Simulation summary

At the r2SCAN level, an O atom (bonded to 1 In and 3 Zn; to 3 Zn without the defect; 3.99 Å from the defect) at an O vacancy (charge +2; the missing O was bonded to 1 In, 1 Ga and 2 Zn; nearest metals Ga at 2.0 Å, Zn at 2.1 Å, Zn at 2.6 Å, In at 2.7 Å and Zn at 3.2 Å) in amorphous In-Ga-Zn oxide (In:Ga:Zn = 1:1:4) (remark: not checked against measurements; a learned potential made the glass; includes a lasting rearrangement of the glass; without the cell's charged background, about 0.2 eV higher per unit of positive charge; with the core hole its sign may differ) shows an initial-state ΔBE(O 1s) vs. the O mean in the defect-free film of -0.10 eV and an initial-state ΔBE(O 1s) vs. the same atom without the defect of 0.19 eV.
According to ωB97M-V//ωB97X-D3(BJ), the gas-phase dissociative ionization e⁻ + Sn(CH2SiMe3)Cl3 → Sn(CH2SiMe3)Cl2⁺ + Cl + 2 e⁻ (remark: not checked against measurements) has an E_th (thermochemical, 0 K) of 11.08 eV.
At the harmonic transition-state theory on r²SCAN+rVV10//rev-vdW-DF2 level, the reaction Ti(NH2)(Cp)* → Ti(NH2)* + (Cp)* on N/Ti-terminated TiN(100) (remark: the same calculation in rev-vdW-DF2 missed its lab check on barriers) shows a log10 k_fwd (s⁻¹) at 200 °C of -8.6, a log10 k_fwd (s⁻¹) at 300 °C of -4.8, a log10 k_fwd (s⁻¹) at 400 °C of -2.0 and a log10 of the reverse rate constant in s⁻¹ at 300 °C, per site at unit coverages of 11.4.
According to scalar-relativistic LDA, an isolated Sc⁰–Se⁰ atom pair (lowest-energy state found, with respect to the isolated atoms) (remark: not checked against measurements) has an interaction energy ΔE_int at 2 Å of -5.024 eV.